Simulation summary

Q: What does DD-PBE0 give for V_O in a-In-Ga-O (In:Ga = 1:2) (180-atom supercell, sample 4, E$_F$ at the CBM, referenced to ½O$_2$) (remark: a learned potential made the glass; not checked against measurements; corrected for the glass's own relaxation)?
A: The formation energy at the most stable site (charge +2) is 3.37 eV.

Task: estimate the optB88-vdW//rev-vdW-DF2 result for cyclo[CH2CH2CH2CH2CH2CH2] adsorbed on W(110) (remark: the same calculation in rev-vdW-DF2 missed its lab check).
Answer: adsorption energy (negative if bound) -0.72 eV and formation energy (against CH4(g) and H2(g)) 3.11 eV

Task: estimate the HSE result for interstitial H near the interface of Al2O3 on GaN(0001) (3.7 Å into the amorphous Al2O3 from interface 1, the Ga face, (0001), of GaN against Al2O3, bonded to 1 O at charge +1, bonded to 1 Al at charge -1) (remark: one site in one model; shallow levels aren't counted; its depth differs with its charge).
Answer: stable charge with the Fermi level at the VBM of GaN 1 e and stable charge with the Fermi level at the CBM of GaN -1 e

Q: What does transition-state theory on optB88-vdW//r2SCAN+rVV10 give for aniline adsorbed on dried amorphous SiO2, with strained, exposed Si and 1.4 free OH per nm² (1.45 nm² cell, gas at 10 Pa) (remark: not checked against measurements; one patch of a glass that a learned potential made; the slab has a lower form)?
A: The log10 of the equilibrium fractional coverage by the intact molecule, ignoring reactions (250 °C) is 0.0.

Task: estimate the r2SCAN on HSE06 geometries result for Na on Ga's site in wurtzite GaN in P63mc (charge +1, spin 3/2, about C3v symmetry, nucleus: N with 3 Ga at 1.94 to 1.96 Å and 1 Na at 2.23 Å, with the most spin, mean of 3 alike).
Answer: quadrupole coupling eQVzz/h of ¹⁴N 3.04 MHz and net spin on the atom (in its Voronoi cell) 0.664 electrons

Task: estimate the r2SCAN+rVV10 result for monolayer SnSe (SnS type) (at +4% biaxial strain, in a form with the polar displacement turned along the zigzag axis, on the polar form's lattice) (remark: not checked against measurements).
Answer: energy relative to the polar form 132.25 meV per 4-atom cell

Q: What does r2SCAN+rVV10 give for tetragonal (P42/nmc) HfO2 with uncompensated vacancies on 3.12% of the O sites (clamped to the polar phase's (111) plane at -2% biaxial strain, in its own lowest orientation, Hf32O62 cell) (remark: the tetragonal cell is distorted, and is tetragonal only on average)?
A: The density is 10.322 g/cm³ and the effective polar phonon frequency is 294 cm-1.

Q: What does ωB97M-V/C-PCM//B3LYP-D4 give for the aqueous cleavage of the Si-O bond of Si(CH3)(OH)2-OH (a cluster model of a low-k organosilicate) by HF2⁻ (3 further explicit waters, etchant at 1 mol/L, associative path) (remark: this method missed its lab check; the change with temperature is unreliable)?
A: The log10 of the Eyring rate per bond in s⁻¹ (80 °C, 1 mol/L of etchant) is 1.3.

Task: estimate the LDA on r2SCAN+rVV10 geometries result for a free-standing (111) film of 5 cation layers cut from monoclinic (P21/c) Hf0.5Zr0.5O2 (Hf and Zr in alternate planes, with 4 H2O taken up on each face per 49 Å² cell) (remark: the same calculation in r2SCAN+rVV10 missed its lab check).
Answer: surface energy (mean of both faces, relative to the crystal and free H2O at 0 K) -0.52 J/m2 and energy change from the bare film (per H2O taken up, negative if favorable) -1.607 eV

Task: estimate the r2SCAN+rVV10 on rescaled rev-vdW-DF2 geometries result for substitutional Ti at the Si site 0.4 Å below the Sc-terminated ScSi(010) surface (axes c < a < b) (remark: the same calculation in rev-vdW-DF2 missed its lab check on pure metals; magnetic, but relaxed without spin).
Answer: substitution energy (Ti taken from solid Ti, Si returned to solid Si) 3.07 eV

Q: What does r2SCAN with a full core hole give for an O atom (neighbours Zn at 1.94 Å (which has 4 O), Zn at 2.04 Å (4 O), In at 2.16 Å (5 O), In at 2.17 Å (6 O); 3.98 Å from the defect) at an O vacancy (charge 0; the missing O was bonded to 1 In, 1 Ga and 1 Zn; nearest metals Zn at 1.6 Å, Ga at 1.9 Å, In at 1.9 Å, Ga at 2.6 Å and Ga at 3.0 Å) in amorphous InGaZnO4 (1 eV broadening, energy scale calibrated to ZnO's measured peak) (remark: not checked against measurements; a learned potential made the glass)?
A: The peak cross-section of the O K-edge absorption (1st of 3 peaks) is 1.01 Mb, the peak cross-section of the O K-edge absorption (2nd of 3 peaks) is 0.80 Mb and the peak cross-section of the O K-edge absorption (3rd of 3 peaks) is 0.55 Mb.

Q: What does RPBE give for substitutional cobalt on the niobium site (Co$_\text{Nb}$) in NbSi$_2$ in P6$_2$22, hexagonal (remark: it's magnetic in only some functionals)?
A: The local magnetic moment of the Co defect atom along the cell's is 0.00 μB.